Calculated properties

When TiSiO4 [C2] (-1% biaxial strain in the (010) plane) is calculated with PBEsol, the total energy per atom referenced to zero strain is 0.592 meV atom⁻¹ and the average in-plane stress (tensile positive) is -0.493 GPa.
When wurtzite CdSe (+3% uniaxial strain along [0001]) is calculated with LAK, the total energy per atom referenced to zero strain is 5.508 meV atom⁻¹ and the uniaxial normal stress (compression negative) is 1.906 GPa.
When SnSb2O6 [R3, No. 146] (+1% uniaxial strain along [11-20]) is calculated with LDA, the total energy per atom referenced to zero strain is 0.129 meV atom⁻¹ and the uniaxial normal stress (compression negative) is 0.282 GPa.
When LiLa2RuO6 [P21/c] (+1.5% uniaxial strain along [010]) is calculated with MACE-MPA-0 (machine-learned potential) (remark: not the ground state), the total energy per atom referenced to zero strain is 0.594 meV atom⁻¹ and the uniaxial normal stress (compression negative) is 1.009 GPa.
We ran LDA on α-PbO2-type SnO2 [Pbcn] (+2% biaxial strain in the (010) plane, other dimensions held) and found that its total energy per atom referenced to zero strain is 12.20 meV atom⁻¹ and its average in-plane stress (tensile positive) is 7.864 GPa.
We ran MEAM (force field) on the Fe-Co-Ni compound Fe4Co3Ni [Cmmm, No. 65] (+0.75% uniaxial strain along [010]) and found that its total energy per atom referenced to zero strain is 0.111 meV atom⁻¹ and its uniaxial normal stress (compression negative) is 0.399 GPa.
We ran PBEsol on barium indium oxide (Ba3In2O6) [I4/mmm, No. 139] (+1.2% uniaxial strain along [001]) and found that its total energy per atom referenced to zero strain is 0.852 meV atom⁻¹ and its uniaxial normal stress (compression negative) is 1.482 GPa.
When indium gallium phosphide (In2GaP3) [P3m1, No. 156] (+2.4% shear strain between [1-100] and [11-20]) is calculated with MACE-MPA-0 (machine-learned potential), the total energy per atom referenced to zero strain is 1.499 meV atom⁻¹ and the shear component of the stress tensor is 0.806 GPa.
We ran PBEsol on GeScBiTe4 [I-4m2, No. 119] (+3% uniaxial strain along [001], other dimensions held) and found that its total energy per atom referenced to zero strain is 8.550 meV atom⁻¹ and its uniaxial normal stress (compression negative) is 2.772 GPa.
We ran SevenNet-l3i5 (machine-learned potential) on TiCo6SiGe5 [P6mm, No. 183] (+1.5% uniaxial strain along [0001]) and found that its total energy per atom referenced to zero strain is 2.573 meV atom⁻¹ and its uniaxial normal stress (compression negative) is 4.253 GPa.
When ordered InTe0.5S0.5 [Fmmm, No. 69] (-1.6% uniaxial strain along [001]) is calculated with PBEsol, the total energy per atom referenced to zero strain is 1.009 meV atom⁻¹ and the uniaxial normal stress (compression negative) is -0.308 GPa.
We ran PBEsol on cristobalite-type BAsO4 [I-4, No. 82] (-1.5% biaxial strain in the (110) plane) and found that its total energy per atom referenced to zero strain is 2.307 meV atom⁻¹ and its average in-plane stress (tensile positive) is -1.817 GPa.
We ran SevenNet-l3i5 (machine-learned potential) on CsRbLi4Cl6 [C2/m] (+1% biaxial strain in the (001) plane, other dimensions held) and found that its total energy per atom referenced to zero strain is 0.785 meV atom⁻¹ and its average in-plane stress (tensile positive) is 0.499 GPa.
We ran Stillinger-Weber (force field) on CdZnS2 [P3m1] (+1.2% biaxial strain in the (10-10) plane) and found that its total energy per atom referenced to zero strain is 2.799 meV atom⁻¹ and its average in-plane stress (tensile positive) is 1.636 GPa.
We ran LDA on ordered ZnSe0.5Te0.5 [R3m, No. 160] (+1% uniaxial strain along [0001]) and found that its total energy per atom referenced to zero strain is 0.712 meV atom⁻¹ and its uniaxial normal stress (compression negative) is 0.941 GPa.
When cubic TiBaO3 (-2.4% uniaxial strain along [110]) is calculated with PBEsol, the total energy per atom referenced to zero strain is 6.867 meV atom⁻¹ and the uniaxial normal stress (compression negative) is -7.460 GPa.
We ran LDA on the Tl-Mg compound Tl3Mg [P6_3/mmc, No. 194] (+1.5% uniaxial strain along [11-20]) and found that its total energy per atom referenced to zero strain is -0.242 meV atom⁻¹ and its uniaxial normal stress (compression negative) is -0.081 GPa.
When ordered Hf0.6Zr0.4N [R-3m, No. 166] (-2.25% biaxial strain in the (0001) plane, other dimensions held) is calculated with PBEsol (remark: doubtful), the total energy per atom referenced to zero strain is 25.52 meV atom⁻¹.
We ran MACE-MPA-0 (machine-learned potential) on CoSe [Cmcm] (+2% biaxial strain in the (001) plane) and found that its total energy per atom referenced to zero strain is 8.258 meV atom⁻¹ and its average in-plane stress (tensile positive) is 4.238 GPa.
We ran PBEsol on Al2NP [R3m] (-1% biaxial strain in the (11-20) plane) and found that its total energy per atom referenced to zero strain is 2.172 meV atom⁻¹ and its average in-plane stress (tensile positive) is -2.439 GPa.
When PbCsBrCl2 perovskite [P4/mmm, No. 123] (+0.75% uniaxial strain along [001]) is calculated with PET-MAD-S 1.6 (machine-learned potential), the total energy per atom referenced to zero strain is 0.300 meV atom⁻¹ and the uniaxial normal stress (compression negative) is 0.343 GPa.
We ran rigid-ion Morse (force field) on TiSi3O8 [R3m, No. 160] (-1.5% uniaxial strain along [1-100]) and found that its total energy per atom referenced to zero strain is -7.697 meV atom⁻¹ and its uniaxial normal stress (compression negative) is 1.825 GPa.
When the Mn-Co-Ni compound MnCoNi6 [P4/mmm, No. 123] (+4.5% shear strain between [100] and [001]) is calculated with MEAM (force field), the total energy per atom referenced to zero strain is 7.770 meV atom⁻¹ and the shear component of the stress tensor is 4.986 GPa.
We ran Stillinger-Weber (force field) on ordered Cd0.5Zn0.5Se [P-4m2, No. 115] (+2% biaxial strain in the (001) plane) and found that its total energy per atom referenced to zero strain is 6.308 meV atom⁻¹ and its average in-plane stress (tensile positive) is 1.966 GPa.
We ran LDA on MgCs2H2F2 [I4/mmm, No. 139] (-3% uniaxial strain along [001]) and found that its total energy per atom referenced to zero strain is 2.352 meV atom⁻¹ and its uniaxial normal stress (compression negative) is -1.521 GPa.
We ran PBE on In3PAsSb [Cm, No. 8] (+2.4% biaxial strain in the (100) plane) and found that its total energy per atom referenced to zero strain is 10.16 meV atom⁻¹ and its average in-plane stress (tensile positive) is 2.083 GPa.
When a sheet of AgInI2 (+1.6% uniaxial strain along a shortest lattice vector, other dimensions held) is calculated with PBE, the total energy per atom referenced to zero strain is 0.397 meV atom⁻¹ and the σ_2D (uniaxial, tensile positive) is 0.188 N/m.
When lead tin hafnium oxide (Pb2SnHfO6) [R3m, No. 160] (-4.5% uniaxial strain along [11-20]) is calculated with PET-MAD-S 1.6 (machine-learned potential), the total energy per atom referenced to zero strain is 18.70 meV atom⁻¹ and the uniaxial normal stress (compression negative) is -9.418 GPa.
We ran PET-OMat-S (machine-learned potential) on Sb3O7F [Cmmm] (+2% biaxial strain in the (010) plane) and found that its total energy per atom referenced to zero strain is 12.84 meV atom⁻¹ and its average in-plane stress (tensile positive) is 7.871 GPa.
When the Fe-Ni compound Fe4Ni3 [Immm, No. 71] (-1.2% biaxial strain in the (001) plane) is calculated with MEAM (force field), the total energy per atom referenced to zero strain is 3.746 meV atom⁻¹ and the average in-plane stress (tensile positive) is -4.379 GPa.
When the Mo-Pt-Al compound Mo6PtAl [Pm-3, No. 200] (-0.8% biaxial strain in the (110) plane) is calculated with PET-OMat-S (machine-learned potential), the total energy per atom referenced to zero strain is 2.255 meV atom⁻¹ and the average in-plane stress (tensile positive) is -2.949 GPa.
We ran PBE+D3(BJ) on WSeTe [P6_3mc, No. 186] (-0.75% biaxial strain in the (0001) plane) and found that its total energy per atom referenced to zero strain is 1.520 meV atom⁻¹ and its average in-plane stress (tensile positive) is -1.501 GPa.